Within PET-MAD-S 1.6 (machine-learned potential), Ba<sub>3</sub>CaSn<sub>2</sub>Sb<sub>4</sub> (C2, No. 5) is found to have a shear modulus (Hill average) of 15.09 GPa, a Young's modulus (Hill average) of 39.14 GPa, a highest zone-centre vibration of the computed cell of 144.9 cm⁻¹, an energy of mixing from Ba2SnSb2 and Ca2SnSb2 in the Immm structure of 20.83 meV/atom, a Poisson's ratio (Hill average) of 0.297 and a longitudinal speed of sound in a polycrystal of 3.053 km/s.
Within HSE12s, Y<sub>5</sub>RuIr<sub>4</sub>(110) (P4/mmm, No. 123) (7.2 Å film) (remark: doubtful) is found to have a density of states within about 0.2 eV of the Fermi level of 0.440 states/eV per atom.
Within HSE06+D3, a two-dimensional (2D) nanosheet of CaFAt (P4/nmm, No. 129) (3 layers) is found to have a cleavage energy of 0.18 J/m².
Within rVV10, a sheet of W2Mo3S2Se8 (Cm) (1 layer) is found to have an electron affinity of 4.01 eV.
ZnAl<sub>2</sub>SiAs<sub>4</sub> (I-42m, No. 121) was studied in TASK (remark: doubtful), where its mean electron effective mass equals 0.34 electron masses.
Within r²SCAN, the point defect Sb<sub>Ta</sub> (4-fold site) in Ta<sub>5</sub>Si<sub>3</sub> (Fmmm, No. 69) (1 in 20) is found to have a density of states within about 0.4 eV of the Fermi level of 0.375 states/eV per atom.
K<sub>2</sub>Pb<sub>2</sub>Ge<sub>2</sub>O<sub>7</sub> (P-3, No. 147) was studied in PBEsol, where its elastic constant C44 equals 15.76 GPa, its Poisson's ratio (Hill average) equals 0.282, its longitudinal speed of sound in a polycrystal equals 3.573 km/s, its transverse speed of sound in a polycrystal equals 1.970 km/s and its elastic Debye temperature equals 251.1 K.
A neutral Si-on-Pt antisite in PtNi2Si3 (R3m) (24-atom cell) was studied in HSE06, where its density of states within about 0.4 eV of the Fermi level equals 0.276 states/eV per atom.
BaSr<sub>3</sub>CaZn (I4/mmm, No. 139) was studied in r²SCAN, where its density equals 3.036 g/cm³, its mean distance to the nearest neighbour equals 3.772 Å, its lattice constant a equals 5.794 Å, its lattice constant c equals 32.96 Å, its mean distance from Ba to its 5 nearest neighbours equals 3.535 Å and its mean distance from Sr to its 5 nearest neighbours equals 3.902 Å.
In<sub>3</sub>Ga<sub>5</sub>N<sub>8</sub> (Cm, No. 8) was studied in DD-RSH-CAM, where its calculated widest gap near the Fermi level equals 2.219 eV and its calculated gap between filled and empty levels equals 2.219 eV.
Within PBEsol, a neutral Ge-on-Sn antisite (site 1 of 6) in Sn3Ge3Si (P1) (42-atom cell) is found to have a mean outward shift of the defect site's first shell of neighbours of -0.134 Å and a largest shift of a host atom of 0.136 Å.
The (110) surface of Cs3BP2 (C2/c) (6.6 Å film) was studied in LDA (remark: doubtful: it includes the strain energy of another functional's geometry), where its surface energy equals 0.27 J/m².
Within HSE06, Ti<sub>3</sub>MoPt(001) (Cmcm, No. 63) (4.4 Å film) is found to have a calculated band gap of 0.00 eV.
The point defect Fe<sub>Ga</sub> in chalcopyrite CuGaSe<sub>2</sub> (1 in 8) was studied in PET-OMat-S+D3(BJ) (machine-learned potential), where its substitution energy equals 1.05 eV.
The (001) surface of Ba2SnTe3 (C2/c) (18.1 Å film) was studied in PBEsol, where its electron affinity equals 2.50 eV.
Within PBEsol, RbHgBr<sub>3</sub>(001) (C2/m, No. 12) (15.3 Å film) is found to have a surface energy of 0.07 J/m².
The (11-20) surface of MgPb4S2Se3 (R3m) (4.2 Å film) was studied in PBEsol (remark: doubtful: the cells may differ in a second way, such as a distortion that only some of them made, so their differences needn't come from the stated change), where its surface energy equals 0.25 J/m².
Within HISS, KSnF<sub>3</sub>(10-11) (R-3, No. 148) (16.0 Å film) is found to have a calculated band gap of 5.05 eV.
Ti<sub>2</sub>TaMo<sub>6</sub>(100) (C2/m, No. 12) (7.7 Å film) was studied in HSE06, where its density of states within about 0.2 eV of the Fermi level equals 0.729 states/eV per atom.
The point defect Mn<sub>Cr</sub> in VCr<sub>4</sub>Al (F-43m, No. 216) (1 in 16) was studied in vdW-DF-cx, where its density of states within about 0.4 eV of the Fermi level equals 0.641 states/eV per atom.
MoWRe<sub>2</sub>S<sub>4</sub>Te<sub>4</sub> (Cm, No. 8) was studied in HSE12s, where its density of states within about 0.4 eV of the Fermi level equals 0.149 states/eV per atom.
The point defect Y<sub>Sc</sub> in K<sub>3</sub>ScCl<sub>6</sub> (R-3, No. 148) (1 in 4) was studied in GW (G0W0@r2SCAN), where its calculated widest gap near the Fermi level equals 8.021 eV and its calculated gap between filled and empty levels equals 8.021 eV.
Within r²SCAN, the point defect Zn<sub>Ga</sub> in CdGa<sub>2</sub>O<sub>4</sub> (P-42m, No. 111) (1 in 8) is found to have a substitution energy of 3.36 eV.
Within r²SCAN, W<sub>4</sub>GeSi<sub>7</sub> (P4mm, No. 99) is found to have a lattice constant a of 4.563 Å and a lattice constant c of 7.850 Å.